Calculated properties

Within r²SCAN, the substitutional-interstitial F-H pair (F on the Cu site) in Cu [Fm-3m] (108-atom host supercell, defects separated by 2.09 Å, no host atom adjacent to both, 3 copper atoms next to the hydrogen) is found to have a minimum H-Cu distance of 1.65 Å.